1. aqueous Si-N acid hydrolysis of SiF3-N(SiH3)2 (SiN cluster model) with H3O⁺, no further explicit waters, etchant at 1 mol/L, associative path: PBE0-D3(BJ)/SMD//B3LYP-D4 (remark: this method missed its lab check; the change with temperature is unreliable; with so few waters the barrier may be far off; ωB97M-V's Si-N barriers are far below those from measured etch rates) log10 of the Eyring rate per bond in s⁻¹ (80 °C, 1 mol/L of etchant) -2.3, log10 of the Eyring rate per bond in s⁻¹ (160 °C, 1 mol/L of etchant) -0.6
2. Si dangling bond with one back bond each to Ge, O and Si near the SiO2/Si0.5Ge0.5(001) interface (Si0.5Ge0.5 strained to Si), 0.7 Å into the Si0.5Ge0.5 from interface 2, total charge 0, reaction: Si-H + H′2 → Si-H′ + HH′: RPBE + transition-state theory with a kT/h prefactor (remark: one path at one site in one model; the products have a lower arrangement; the same calculation in HSE06 missed its lab check) log10 of the zero-point-corrected reverse rate per second (at 125 °C) -4.0, log10 of the zero-point-corrected reverse rate per second (at 400 °C) 3.1
3. monoclinic ordered Sc0.125Al0.875N [Cm, No. 8], vanadium atom occupying an Al lattice site, an ordered alloy, on the 2a site with 4 N neighbours at a mean 1.91 Å, with the pure elements as reservoirs: r2SCAN with HSE06 band edges (remark: not checked against measurements) formation energy with Fermi level in mid gap 1.67 eV, most stable charge with Fermi level in mid gap 1 e
4. scandium-doped o-Hf0.75Zr0.25O2 (Pbcn), dopant content 6.25% of cation sites, compensating oxygen-vacancy content 1.56% of oxygen sites, stress-free, one quasi-random Hf23Zr7Sc2O63 cell: HSE06 on r2SCAN+rVV10 geometries (remark: not checked against measurements) calculated band gap (counting any defect levels) 5.34 eV
5. amorphous phase of In-Ga-Zn-O with 1:1:2 cation stoichiometry, O atom (bonded to 1 In, 1 Ga and 1 Zn; 3.67 Å from the defect) at interstitial H (charge -1; as a hydroxyl; nearest metals Zn at 2.5 Å, Zn at 2.6 Å, Ga at 2.7 Å, In at 2.9 Å and Zn at 3.0 Å): HSE06 on r2SCAN geometries (remark: such values missed their lab check; a learned potential made the glass; metals trap two of the electrons, and in HSE06 such forms are almost never as stable as charge +1; includes a lasting rearrangement of the glass) quadrupole coupling C_Q of ¹⁷O 3.24 MHz
6. tetragonal molybdenum silicide MoSi2 [I4/mmm, No. 139], P diffusing interstitially, on the way P takes a site of Si and pushes that atom out, in the fastest direction, along [001]: r2SCAN+rVV10 + harmonic transition-state theory on rescaled r2SCAN geometries and vibrations (remark: not checked against measurements; most of the impurity would be trapped at vacancies, so a measured diffusivity would be lower) log10 of the diffusivity in m²/s (100 °C) -23.9, log10 of the diffusivity in m²/s (400 °C) -15.9, log10 of the diffusivity in m²/s (800 °C) -12.2, activation energy of diffusion (Arrhenius slope at 400 °C) 1.33 eV, log10 of the diffusion prefactor D0 in m²/s (400 °C) -6.0
7. 3C-GaP, Nb(Ga) center, charge +1, spin 1/2, about D2d symmetry, nucleus: P with 4 Ga at 2.35 to 2.37 Å, 5.94 Å from the atom with the most spin, mean of 4 alike: PBEsol on HSE06 geometries (remark: the isotropic part lacks core polarization; in a test radical the isotropic part was over 25% off the all-electron value) isotropic ³¹P hyperfine coupling a -1.13 MHz, axial ³¹P hyperfine coupling b (A∥ = a + 2b) -0.70 MHz
8. carbon on the oxygen site with added fluorine near the interface of a-SiO2 on a-InGaZnO4, 1.7 Å into the amorphous InGaZnO4 from interface 1: DFT-HSE06 (remark: one site in one model; the passivant doesn't stay bonded at the defect) net spin moment (charge state -1) 0.00 μB
9. Al(N(CH3)2)I2 adsorbate on the Al-terminated ZrAl3(110) surface (D0₂₃ structure): RPBE//rev-vdW-DF2 (remark: the same calculation in rev-vdW-DF2 missed its lab check; some starts fell apart, so it may be short-lived) adsorption energy (negative if bound) -1.51 eV, formation energy (against Al(s), CH4(g), NH3(g), HI(g) and H2(g)) -1.31 eV
10. cubic CSi [F-43m, No. 216], Si_i at the C-terminated core of the 90° Shockley partial, Burgers vector 1/6⟨112⟩, line along ⟨110⟩, glide plane (111), core structure: glide set, with the double-period reconstruction, one defect per 12.3 Å of line: DFT-r2SCAN (remark: an electronic state is unsure) distance of its best site from the core's centre (charge +1) 0.7 Å, excess Voronoi volume of its best site in the clean core (charge +1) -0.5 %
11. HfF4(100), reaction Hf(OiPr)3* + F* + iPrOH(g) → Hf(OiPr)4* + HF(g) at a top Hf atom (originally bonded to 6 F), 1.52 nm² cell: ωB97M-V//r2SCAN+rVV10 (remark: not checked against measurements; a state may be metastable) reaction energy of the ligand's uptake 0.39 eV
12. symmetric Σ17 (530)[001] tilt boundary in bcc Mo with Mg atoms at the interface, substituting for Mo, 1.15 solute atoms per nm²: r2SCAN + Landauer transport (remark: this method missed its lab check on pure metals' clean boundaries; may not be converged) specific resistance added to the clean boundary's 0.073 fΩ m², specific resistance 0.934 fΩ m², mean electron reflection probability 52.8 %, Landauer conductance per area 0.5652 ×10¹⁵ S/m²
13. Hf on the Si site near the interface of SiO2 on Si3N4, 1.3 Å into the amorphous SiO2 from interface 2, at a site bonded to 1 N + 3 O: DFT-HSE06 (remark: one site in one model) net spin moment (charge state 0) 0.00 μB, length of the Hf atom's shortest bond, to O (charge state 0) 1.914 Å, intrinsic atomic orbital (IAO) charge of the Hf atom (charge state 0) 1.59 e
14. Ru(EtCp)2 adsorbed on fluorinated monoclinic HfO2(001), with 7.6 bridging F per nm², coverage 0.95 per nm², intact: HSE06-D3//r2SCAN+rVV10 (remark: not checked against measurements; one of several forms of this termination; the surface is metastable, as it has a lower form) adsorption energy (negative if bound) -1.16 eV
15. β-Si3N4(10-10) with NH2 and NH coverages of 4.5 and 4.5 nm⁻², band of the N-H stretch of NH bonded to two Si (2 modes per cell) at the reacting site after the step N-H* + Hf(NMe2)4 → N-Hf(NMe2)3* + HNMe2, 1.3 nm² cell: r2SCAN+rVV10 (remark: such values missed their lab check in r2SCAN+rVV10; the product may have lower forms) harmonic wavenumber (intensity-weighted mean) 3548 cm-1, anharmonic wavenumber (Morse estimate) 3389 cm-1, harmonic wavenumber with D in place of H 2593 cm-1
16. substitutional Si on the N site near the interface of Si3N4 on the polar faces of GaN, 3.9 Å into the GaN from interface 1, the Ga face, (0001), of GaN against Si3N4: DFT-HSE06 (remark: one site in one model; includes a wider rearrangement of the stack; this method missed its lab check) transition level above valence band of GaN (+3/+2) 2.26 eV, transition level above valence band of GaN (+2/-1) 2.33 eV